First-principles data

alpha-V2O5, Ge-for-vanadium substitution (Ge_V), 1/8 substitution by r2SCAN -> total magnetic moment per cell 1 μB, maximum local spin moment 0.783 μB
ZrGe2N4 (Cc), In substituting for Zr, 25% In by SCAN+rVV10 -> total magnetic moment per cell 0.999 μB, maximum local spin moment 0.521 μB
HfCuKS3 (Cmcm), neutral Cu antisite on the Hf site (Cu_Hf), simulation box of 36 atoms by SOGGA (remark: doubtful: the moment doesn't fit the electron count, so bands are partly filled on this k-mesh) -> total magnetic moment per cell 0.692 μB, maximum local spin moment 0.186 μB
RuLaBa2O6 (P-1), Sr-for-Ba substitution (Sr_Ba), 1/6 substitution by AM05 (remark: not the ground state) -> total magnetic moment per cell 8.971 μB, maximum local spin moment 1.856 μB
ordered In0.8Al0.2P0.4As0.6 (P1), neutral In-site vacancy (V_In) (site 2 of 4), simulation box of 30 atoms by PBEsol+SOC (remark: doubtful: the moment doesn't fit the electron count, so bands are partly filled on this k-mesh) -> total magnetic moment per cell 0.686 μB, maximum local spin moment 0.202 μB, largest orbital moment magnitude on any atom 0.002 μB
FeRb3O3 (C2/m), N-for-O substitution (N_O) (5-fold site), 1/12 substitution by AM05 -> total magnetic moment per cell 1 μB, maximum local spin moment 3.608 μB
Al5GaInP7 (R3m), neutral P-site vacancy (V_P) (site 5 of 7), simulation box of 42 atoms by EV93 -> total magnetic moment per cell 1.002 μB, maximum local spin moment 0.059 μB
InNa3P2O8 (C2/m), Sn-for-P substitution (Sn_P), 1/8 substitution by r2SCAN -> total magnetic moment per cell 1 μB, maximum local spin moment 0.701 μB
NbLaCa2O6 (Pc), Hf-for-Nb substitution (Hf_Nb), 1/4 substitution by PBEsol -> total magnetic moment per cell 0.999 μB, maximum local spin moment 0.106 μB
α-Mg2C3, Br-for-Mg substitution (Br_Mg), 1/16 substitution by PBEsol (remark: doubtful: the moment doesn't fit the electron count, so bands are partly filled on this k-mesh) -> total magnetic moment per cell 0.778 μB, maximum local spin moment 0.053 μB
rhombohedral FeBiO3 (R3c), Te-for-Bi substitution (Te_Bi), 1/6 substitution by r2SCAN (remark: doubtful) -> total magnetic moment per cell 0.288 μB, maximum local spin moment 3.878 μB
GaNiPt2 (P4/mmm), Sn-for-Ga substitution (Sn_Ga), 1/8 substitution by optB86b-vdW (remark: doubtful: the cells may be in different spin or electronic states, so their differences needn't come from the stated change) -> total magnetic moment per cell 4.371 μB
ordered InP0.75As0.25 (P3m1), Ge-for-In substitution (Ge_In) (site 4 of 8), 1/24 substitution by HSE06 (remark: doubtful: the k-mesh, or the interpolation on it, may be too coarse) -> total magnetic moment per cell 0.000 μB, maximum local spin moment 0.000 μB
UAsS (I4/mmm), neutral As-site vacancy (V_As), simulation box of 30 atoms by PBEsol (remark: doubtful) -> total magnetic moment per cell 20.79 μB
MoRaF6 (R-3m), O-for-F substitution (O_F), 1/18 substitution by r2SCAN0 -> total magnetic moment per cell 5 μB, maximum local spin moment 1.270 μB
V2HfO6 (C2/m), Sb-for-vanadium substitution (Sb_V), 1/6 substitution by r2SCAN+rVV10 -> total magnetic moment per cell 4 μB, maximum local spin moment 0.785 μB
wurtz-stannite Cu2MgSiS4, Sb-for-Mg substitution (Sb_Mg), 1/4 substitution by r2SCAN+D4 -> total magnetic moment per cell 1 μB, maximum local spin moment 0.325 μB
Mn2InBiO6 (R3), Mg-for-Mn substitution (Mg_Mn) (site 1 of 2), 1/8 substitution by TM -> total magnetic moment per cell 27 μB, maximum local spin moment 4.056 μB
Ta2CuO6 (Immm), W-for-Ta substitution (W_Ta), 1/8 substitution by EV93 -> total magnetic moment per cell 3 μB, maximum local spin moment 0.504 μB
Al6Ni3Co2Ru (Pmm2), neutral Ni-site vacancy (V_Ni) (next to 8 Al, 2 Co, 3 Ni and 1 Ru), simulation box of 24 atoms by r2SCAN (remark: doubtful) -> total magnetic moment per cell 1.862 μB, maximum local spin moment 0.659 μB
ordered ZnSe0.5Te0.5 (P3m1), neutral Zn-site vacancy (V_Zn) (site 6 of 8), simulation box of 48 atoms by BEEF-vdW (remark: doubtful) -> total magnetic moment per cell 0.223 μB, maximum local spin moment 0.037 μB
InFeB2O6 (R-3), Mg substituting for In, 1 in 7 by PBEsol (remark: not the ground state) -> total magnetic moment per cell 34 μB, maximum local spin moment 3.933 μB
Pb5Mg2S7 (C2/m), Sb-for-S substitution (Sb_S) (site 1 of 4), 1/21 substitution by HSE06 (remark: doubtful) -> total magnetic moment per cell 0.010 μB, maximum local spin moment 0.004 μB
cubic ZnS, Rh-for-Zn substitution (Rh_Zn), 3.7% Rh doping by r2SCAN -> total magnetic moment per cell 3 μB, maximum local spin moment 1.730 μB